WC gives RbPb2PBr2 (space group P-6m2) (-1% biaxial strain in the (0001) plane) a theoretical direct band gap of 0.276 eV.